Calculated properties

According to PBEsol+D3, Rb(Cs) in Cs2Sb2Al2O7 (P-3m1, no. 164) (on 1 of 6 sublattice sites) (remark: doubtful: it includes the strain energy of another functional's geometry) has a substitution energy of 0.10 eV.
At the SCAN+rVV10 level, Ir(Ca) in titanite-type CaGe2O5 (C2/c, no. 15) (on 1 of 4 sublattice sites) (remark: doubtful: it includes the strain energy of another functional's geometry) shows a substitution energy of 9.53 eV.
At the HSE06 level, Pb substituting for In in InAl2As3 (Cc) (1 in 8) (remark: doubtful: it includes the strain energy of another functional's geometry) shows a substitution energy of 1.71 eV.
At the r²SCAN+D3(BJ) level, Br(Cl) in Hg3As2Cl2 (P-1, no. 2) (on 1 of 10 sublattice sites) shows a substitution energy of 0.18 eV.
At the r2SCAN level, In(Zn) in Y5Zn2Bi (I4/mcm, no. 140) (on 1 of 8 sublattice sites) shows a substitution energy of -0.43 eV.
At the PBEsol level, V substituting for Cr in CrWN2 (Cm) (1 in 8) shows a substitution energy of -1.18 eV.
At the PBEsol level, Te substituting for S (site 3 of 3) in Cu3SbS4 (Pmn21) (1 in 16) shows a substitution energy of 0.77 eV.
According to PET-OMat-S (machine-learned potential), Sn(Ga) in Mn2ZnGa (P4/mmm, no. 123) (on 1 of 8 sublattice sites) has a substitution energy of 0.69 eV.
At the vdW-DF level, Cd(Cu) in SrCuBi (P63/mmc, no. 194) (on 1 of 8 sublattice sites) (remark: doubtful: it includes the strain energy of another functional's geometry) shows a substitution energy of 0.46 eV.
According to PBEsol, Ag substituting for Rh (next to 8 Rh and 4 V) in VRh6Ga (P4/mmm) (1 in 24) has a substitution energy of 1.24 eV.
According to LDA, Na substituting for Li in Li2SrSnSe4 (I-42m) (1 in 8) (remark: doubtful: it includes the strain energy of another functional's geometry) has a substitution energy of 0.42 eV.
According to LDA, C(N) (site 2 of 4) in Sc7GaN8 (C2/m, no. 12) (on 1 of 24 sublattice sites) (remark: doubtful: it includes the strain energy of another functional's geometry) has a substitution energy of 4.67 eV.
At the PBEsol level, Pb(Bi) in Ga3Bi (P63/mmc, no. 194) (on 1 of 6 sublattice sites) (remark: doubtful) shows a substitution energy of 0.07 eV.
According to LDA, Sn(P) in ZrP2S6 (P42/m, no. 84) (on 1 of 8 sublattice sites) has a substitution energy of 1.81 eV.
At the rVV10 level, vanadium on the Bi site (site 1 of 3) in nevskite (bismuth monoselenide) (P-3m1, no. 164) (on 1 of 18 sublattice sites) shows a substitution energy of 0.20 eV.
According to PBEsol, Ru(Ti) in Heusler TiCo2Al (on 1 of 8 sublattice sites) has a substitution energy of 2.26 eV.